DFT results

formula  space group  system  method  remark  γ_surf [J/m^2]
(110) Be₂SiS₄ surface  I-4  -  DFT-r2SCAN  -  0.79
(10-2) HgGa₄As₄Te surface  P1  -  r2SCAN+rVV10  -  0.66
(211) AlIrTeO₆ surface  P4₂nm  -  DFT-r2SCAN  may be polar  1.38
(211) ScGaTi₂Sn₂Nb₂O₁₆ surface  P2  -  DFT-r2SCAN  -  1.26
(131) Y₂Te₃S₂ surface  Cmcm  -  DFT-r2SCAN  perhaps lowered by a distortion  0.09
Sc2NiIn  Fm-3m  (111) surface, no spin  DFT-PBEsol  perhaps lowered by a distortion  1.22
(100) MgNi₃O₄ surface  I4/mmm  -  r2SCAN+U  -  1.13
(001) K₆Ca₄Mn₁₀Sn₃Sb₇ surface  P4mm  -  DFT-r2SCAN  -  0.13
(101) NaZn₂AlTe₄ surface  I-42m  -  r2SCAN+rVV10  -  0.35
(12-1) Ta₄O surface  P2/c  -  DFT-PBEsol  -  1.63
Li3NiIr5Zn  Cm  (20-1) surface, no spin  DFT-PBEsol  -  1.66
thorium dodecaboride (ThB₁₂)  Fm-3m  (111) facet  DFT-r2SCAN  -  2.83
(100) CuZn₂AlS₄ surface  I-4  -  DFT-r2SCAN  -  1.17
(10-2) Cs₂Te₂S surface  P2₁  -  r2SCAN+rVV10  -  0.27
(010) NaAu₄Ga₂ surface  P2₁/c  -  r2SCAN+rVV10  -  0.88
(0001) Rb₃LuGe₂O₇ surface  P6₃/mmc  -  DFT-r2SCAN  may be polar  0.97
(02-21) Ir₄Sb₉As₃ surface  R3  -  DFT-r2SCAN  may be polar  1.04
(100) LaOSe surface  Cmce  -  DFT-r2SCAN  -  0.54
(102) Nb₁₉Ge₅ surface  Pmmm  -  DFT-r2SCAN  -  2.18
cobalt mononitride (CoN)  F-43m  (110) facet  r2SCAN+rVV10  -  1.79
trifluorosulfonium tetrafluoroborate ((SF₃)(BF₄))  R3  (2-1-13) facet  r2SCAN+rVV10  -  0.16
(20-21) ScHf₃B₈ surface  P6/mmm  -  DFT-r2SCAN  -  3.01
(11-20) W₂ReC₃ surface  R32  -  DFT-r2SCAN  -  3.62
(10-10) Ba₆CoSc₂Ta₃O₁₈ surface  P-3m1  spin polarisation off  r2SCAN+rVV10  -  1.69